Computed values

At the SevenNet-l3i5 (machine-learned potential) level, PtPd2IrSi4 (Pm) shows a lowest zone-center optical phonon frequency (negative if imaginary) of 32.46 1/cm.
According to PBE, In2NiSn (Fm-3m) has a computed E_gap of 0.00 eV.